DFT results

Calculations on YBrCl6 (C2/c) with r2SCAN+rVV10 yield a net spin moment of 0.00 μB/atom. Calculations on MgLi₂Ge (Fm3̄m) with r2SCAN yield an enthalpy of formation of -0.30 eV atom⁻¹. Calculations on ZrCaN₂ (R3̄m) with r2SCAN yield a density of 4.98 g/cm3 and an E_coh per atom of 6.10 eV atom⁻¹. Calculations on KNaCa₂C₂O₆F₂ (P3̄m1) with r2SCAN yield a density of 2.69 g/cm3, a decomposition energy (negative if stable) of 128 meV/atom and an E_coh per atom of 5.34 eV atom⁻¹. Calculations on Ga₅PtSc (P4/mmm) with PBEsol yield an e-ph-limited resistivity at 300 K, minimised over current direction of 15.89 μΩ-cm, a resistivity anisotropy ρ_max/ρ_min of 2.42 and a square-wire resistivity ρ (w = 8 nm, T = 300 K) of 25.3 μΩ-cm. Calculations on BiNaF₄ (R3̄m) with r2SCAN yield a static dielectric constant ε_0 of 20.0. Calculations on TiAlKO₄ (P6₃) with r2SCAN yield an average volume per atom of 16.0 Å3/atom. Calculations on YTe (P6₃/mmc) with PBEsol yield a square-wire resistivity ρ (w = 8 nm, T = 300 K) of 53.8 μΩ-cm. Calculations on CrLaO₃ (Pnma) with r2SCAN+U yield a largest site-resolved magnetic moment of 2.37 μ_B, a magnetization of 0.00 T and an E(lowest non-FM order) − E(FM) of -63 meV per magnetic atom. Experiment gives it an ordered moment of 2.45 μB (for Cr, 4.2 K). With r2SCAN, of the electrons alone, at long wavelengths, we obtain for NaAlI4 (Pmn21) a n_max − n_min of 0.030 and a refractive index of 1.834. Calculations on Ta₂CdSr₃O₉ (P3̄m1) with r2SCAN yield an average volume per atom of 13.9 Å3/atom. With BEEF-vdW, we obtain for Ti2W (I4/mmm) a calculated band gap of 0.00 eV.